Simulation summary

* GaS (space group R-3m, no. 166), ruthenium at the gallium position, substitution level 1/14: r2SCAN+D3(BJ) unit-cell edge length a 3.595 Å, lattice parameter c 23.04 Å, ⟨d⟩ from the doped site to its 4 NNs 2.310 Å, change in average atomic volume -0.427 %
* Mg2HgZnTe4 (space group P-4m2, no. 115), aluminum at the mercury position, substitution level 1/4: DFT-r2SCAN unit-cell edge length a 4.557 Å, lattice parameter c 12.64 Å, ⟨d⟩ from the doped site to its 4 NNs 2.644 Å, change in average atomic volume -0.264 %
* Fe5Al (space group C2/m, no. 12), manganese at the iron position (next to 8 Fe), substitution level 1/20: DFT-r2SCAN unit-cell edge length a 4.001 Å, b-axis lattice constant 11.95 Å, lattice parameter c 3.037 Å, ⟨d⟩ from the doped site to its 8 NNs 2.540 Å, change in average atomic volume 0.733 %
* V7Pd (space group I4/mmm), Pt substituting for Pd, 1 in 4: DFT-r2SCAN unit-cell edge length a 4.223 Å, lattice parameter c 11.97 Å, ⟨d⟩ from the doped site to its 8 NNs 2.616 Å, change in average atomic volume -0.053 %